Relaxed structures from a DFT study of SiH2I2 adsorbed on Si-terminated NbSi2(10-12) precovered with 3.9 N(CH3)2 per nm²

They can include metastable forms and reference structures, such as a clean host or a free molecule. Learned potentials proposed many of the starting structures, and made any amorphous part.

A slab (C12H36N6Nb27Si60), relaxed in rev-vdW-DF2 with the first 45 atoms held:
141
Lattice="14.3393 0 0 -4.658 10.7008 0 0 0 27.5" pbc="T T F"
Si 10.837 1.617 6
Si 6.56 2.243 6.037
Si -0.275 5.184 6
Si 9.787 5.81 6.037
Si 2.952 8.751 6
Si -1.325 9.377 6.037
Si 13.782 0.504 6.487
Si 2.67 4.071 6.487
Si 5.897 7.638 6.487
Nb 8.364 0.541 6.881
Si 4.105 1.081 6.863
Nb 11.592 4.108 6.881
Si 7.332 4.648 6.863
Nb 0.479 7.674 6.881
Si 10.559 8.215 6.863
Nb 0.284 2.986 7.313
Nb 3.511 6.553 7.313
Nb 6.738 10.12 7.313
Nb 1.702 0.082 7.744
Nb 4.929 3.648 7.744
Nb 8.156 7.215 7.744
Si 9.119 3.031 7.763
Si -1.993 6.598 7.763
Si 1.234 10.165 7.763
Si 12.238 1.901 8.138
Si 1.126 5.468 8.138
Si 4.353 9.035 8.138
Si 6.803 2.023 8.588
Si 2.526 2.649 8.626
Si 10.03 5.59 8.588
Si 5.753 6.216 8.626
Si -1.082 9.157 8.588
Si 8.981 9.783 8.626
Si 9.748 0.911 9.076
Si -1.364 4.478 9.076
Si 1.863 8.045 9.076
Nb 4.331 0.947 9.47
Si 0.071 1.487 9.451
Nb 7.558 4.514 9.47
Si 3.298 5.054 9.451
Nb 10.785 8.081 9.47
Si 6.525 8.621 9.451
Nb 10.589 3.393 9.901
Nb -0.523 6.96 9.901
Nb 2.704 10.526 9.901
Nb 12.001 0.494 10.294
Si 5.081 3.421 10.298
Nb 0.891 4.067 10.295
Si 8.316 7.012 10.305
Nb 4.115 7.629 10.299
Si -2.786 10.58 10.307
Si 8.224 2.285 10.714
Si 11.453 5.852 10.712
Si 0.333 9.413 10.725
Si 12.82 3.047 11.137
Si 4.944 10.182 11.127
Si 2.724 2.442 11.216
Si 1.725 6.619 11.198
Si 5.924 6.024 11.28
Si 9.171 9.608 11.293
Si 5.712 1.321 11.731
Si 8.943 4.894 11.752
Si -2.128 8.451 11.754
Nb 0.331 1.404 11.981
Nb 3.55 4.933 12.008
Nb 6.787 8.541 11.985
Si 10.423 1.889 12.181
Si -0.712 5.451 12.175
Si 2.526 9.021 12.183
Nb 3.354 0.219 12.371
Nb 6.558 3.768 12.351
Nb 9.797 7.35 12.357
Si 12.259 0.292 12.923
Nb 7.958 0.832 12.888
Si 1.114 3.879 12.88
Nb 11.185 4.393 12.891
Si 4.319 7.391 12.929
Nb 0.121 7.902 12.908
Si 4.133 2.651 13.163
Si 7.332 6.327 13.271
Si -3.708 9.873 13.286
Si 13.015 2.703 13.521
Si 5.053 9.774 13.498
Si 8.816 3.191 13.576
Si -2.307 6.796 13.583
Si 0.939 10.306 13.584
Si 1.861 6.057 13.844
N 6.693 0.365 14.865
N 9.968 3.842 14.87
N 6.787 6.247 14.946
N -1.151 7.359 14.9
H 6.531 4.164 14.998
N -4.033 10.02 15.006
H 1.576 1.192 15.143
H 10.667 1.84 15.132
H 5.656 2.203 15.095
H 2.342 3.488 15.197
H -0.64 5.301 15.181
H 9.212 5.803 15.188
H 9.307 8.186 15.209
H 2.941 9.179 15.2
H -1.663 9.399 15.207
H 6.98 8.314 15.263
H 5.083 5.094 15.479
C 6.189 5.068 15.534
N 2.294 5.577 15.493
C 0.937 0.529 15.744
C 6.188 1.463 15.704
C 10.471 2.742 15.727
C 9.623 4.967 15.758
C -0.831 6.206 15.773
C 6.564 7.427 15.756
C -1.37 8.518 15.783
C 9.524 9.095 15.791
C 2.634 10.064 15.769
H 5.48 7.612 15.909
H 0.015 1.088 16.013
C 2.368 4.227 16.01
H 8.561 9.552 16.094
H 7.035 1.959 16.211
H 11.407 3.059 16.216
H 2.278 7.565 16.158
H 10.536 5.307 16.278
H -0.428 8.739 16.314
H 3.524 10.492 16.262
H 0.056 6.436 16.376
H 5.487 1.077 16.471
H 9.723 2.496 16.505
H 8.885 4.653 16.521
H -1.677 6.008 16.458
C 2.528 6.564 16.527
H -2.149 8.295 16.538
H 1.904 9.765 16.547
H 3.305 4.066 16.579
H 6.489 4.958 16.596
H 1.468 0.283 16.686
H 1.521 4.014 16.697
H 10.055 8.802 16.719
H 7.033 7.315 16.755
H 3.587 6.567 16.858
H 1.91 6.364 17.426
